{"formula": "aqueous cleavage of the Si-Si bond of Si(OH)3-SiH2PH2 (a cluster model of phosphorus-doped silicon) by HF", "case": "3 extra explicit H2O, [etchant] = 1 M, associative pathway", "xc": "ωB97M-V/SMD//B3LYP-D4", "remark": "this method missed its lab check", "E_elec(PC) rel. to isolated reactants [kJ/mol]": -165.8}
{"formula": "bare Ir(111) substrate", "case": "ordered monolayer of the thiol C6HF5S (R-SH → RS* + ½ H2, R = pentafluorophenyl), Γ = 2.62 molecules nm⁻², 1/cell", "xc": "optB88-vdW on rev-vdW-DF2 geometries", "remark": "this kind of calculation missed its lab check; such changes were mostly too negative; noisy by about 0.05 eV; a ring has leant over, and binds through its carbons", "work function change upon coating [eV]": -0.19}
{"formula": "amorphous In-Ga oxide (In:Ga = 1:1)", "case": "O atom (bonded to 3 In and 1 Ga; 3.98 Å from the defect) at interstitial H (charge +1; as a hydroxyl; nearest metals Ga at 2.5 Å, In at 2.7 Å, In at 2.7 Å, Ga at 2.8 Å and In at 3.1 Å)", "xc": "r2SCAN", "remark": "not checked against measurements; a learned potential made the glass; without the cell's charged background, about 0.2 eV higher per unit of positive charge; with the core hole its sign may differ", "ΔE_B(O 1s, initial state) with respect to the pristine-film O average [eV]": -0.03, "O 1s binding energy shift in the initial-state approximation, relative to the same atom without the defect [eV]": -0.01}
{"formula": "the transition state of the gas-phase ligand exchange PtH2(CH3)Cp + BH3 → PtH3Cp + BH2CH3", "case": "singlet path", "xc": "ωB97X-D3(BJ)", "imaginary frequency magnitude [1/cm]": 286, "length of the additional Pt-B bond between the two reactants [Å]": 2.49, "Pt-B Mayer bond order (extra bond between the reactants)": 0.20, "net Hirshfeld charge on the first reactant moiety [e]": 0.18}
{"formula": "trisilylamine adsorbed on hydroxylated monoclinic HfO2(-111), with 2.3 terminal OH, 2.3 bridging OH and 2.3 H2O per nm²", "case": "molecularly adsorbed at 0.76 per nm²", "xc": "rev-vdW-DF2//r²SCAN+rVV10", "remark": "not checked against measurements", "adsorption energy, negative when adsorption is favourable [eV]": -0.35}
{"formula": "molybdenum silicide (Mo3Si)", "sg": "No. 223", "case": "Hf_Si center", "xc": "r2SCAN", "Hf Bader charge [e]": 1.16, "local magnetic moment on Hf [μB]": 0, "relaxation volume [Å^3]": 10.1, "closest Hf-Mo contact [Å]": 2.80}
{"formula": "initially clean monoclinic WO3(001) with 5.5 O per nm² each replaced by 2 F", "case": "reaction O(surface) + 2 HF(g) → 2 F(surface) + H2O(g), 1.08 nm² surface cell", "xc": "RPBE//r²SCAN+rVV10", "remark": "not checked against measurements; a rebuilt layer, which a real surface needn't reach", "average ΔE of reaction over the coverage range from zero to the present coverage [eV]": -0.18, "average reaction energy from 3.7 per nm² to this coverage [eV]": -0.21}
{"formula": "wurtzite AlN", "sg": "P63mc", "case": "Zr on Al's site next to a vacancy of N, charge 0, spin 1, about Cs symmetry, nucleus: N with 4 Al at 1.87 to 1.91 Å, 3.56 Å from the atom with the most spin, mean of 2 alike", "xc": "PBEsol on HSE06 geometries", "isotropic hyperfine parameter A_iso of ¹⁴N [MHz]": 8.15, "¹⁴N dipolar HFCC A_dip (A∥ = A_iso + 2A_dip) [MHz]": 1.36, "spin density integrated over the atom's Voronoi cell [electrons]": 0.060}
{"formula": "yttrium- and fluorine-doped tetragonal Hf0.5Zr0.5O2 (space group P42/nmc) with Y on 12.5% of the cation sites and F on 6.25% of the anion sites", "case": "relaxed lattice parameters and positions (zero stress), one Hf14Zr14Y4O60F4 SQS, no configurational averaging", "xc": "r2SCAN", "remark": "the same calculation in r2SCAN+rVV10 missed its lab check; the tetragonal cell is distorted, and is tetragonal only on average; the cell is held, and may deform if free; linear only in small fields; functionals disagree widely", "tr(ε^S)/3 (static, relative)": 45.0, "minimum principal static dielectric constant (clamped, constant strain)": 19.5, "intermediate principal value of the clamped static dielectric tensor": 56.2, "largest principal static dielectric constant at fixed strain": 59.3}
{"formula": "titanium aluminum nitride (Ti2AlN)", "sg": "No. 194", "case": "Au_Ti center", "xc": "RPBE on r²SCAN geometries", "remark": "not checked against measurements", "heat of solution of gold (references: bulk Au and bulk Ti) [eV]": 2.62}
{"formula": "aqueous-phase ligand substitution step [TiO(H2O)5]²⁺ + C6H5NO2 ⇄ [TiO(C6H5NO2)(H2O)4]²⁺ + H2O", "case": "ligand, in any protonation state: picolinate", "xc": "ωB97M-V/C-PCM//B3LYP-D4 with no outer waters", "remark": "not checked against measurements, and ωB97M-V/SMD's mean absolute error on binding constants is 9.3 log units", "log10(K_eq) at T = 25 °C": 7.7}
{"formula": "polar orthorhombic HfO2 (space group 29) with a cation-site Ti fraction of 6.25%", "case": "Hf30Ti2O64 SQS (one configuration), (001) film strained biaxially by +1%, collective polarization reversal with role reversal of polar and spacer layers", "xc": "LDA", "remark": "not checked against measurements", "barrier height for polarization switching [meV per formula unit]": 41.2, "reaction energy of polarization switching, E_final − E_initial, without dopant rearrangement [meV per formula unit]": 0.0, "P_s = ΔP/2 along the c axis [μC/cm²]": 54.0}
{"formula": "amorphous ternary oxide containing gallium and zinc in a mole ratio of 1 to 5", "case": "Zn atom (bonded to 5 O at 1.91 to 2.48 Å), quenched structure 3, no defects", "xc": "LAK on r²SCAN geometries", "remark": "such values missed their lab check; a learned potential made the glass; the sign means little, as η is near 1", "zinc-67 quadrupolar coupling C_Q [MHz]": 23.1}
{"formula": "magnesium zinc oxide (MgZnO2)", "sg": "No. 26", "case": "Sb_Mg center, ordered alloy", "xc": "r²SCAN with HSE06 band edges", "remark": "an unsure finite-size correction; such peaks were too low in GaN", "peak emission energy E_em for electron capture at charge +3 (if radiative) [eV]": 1.10}
{"formula": "amorphous W64B20N16 with one W atom replaced by B", "case": "mean across local environments, one per site", "xc": "RPBE on r²SCAN geometries", "remark": "not checked against measurements; a learned potential made the glass; sites were chosen for an easy hop of the host's atom", "migration energy for exchange with a neighbouring W vacancy [eV]": 0.76}
{"formula": "amorphous ternary oxide containing gallium and zinc in a mole ratio of 5 to 1", "case": "O atom (bonded to 3 Ga; 2.77 Å from the defect) at an O vacancy holding one H (charge +1; as H on metal; the missing O was bonded to 3 Ga; nearest metals Ga at 1.9 Å, Ga at 2.0 Å, Ga at 2.3 Å, Ga at 3.4 Å and Ga at 3.4 Å)", "xc": "HSE06 on r²SCAN geometries", "remark": "such values missed their lab check; a learned potential made the glass", "¹⁷O quadrupole coupling C_Q (eQV_zz/h) [MHz]": 5.31}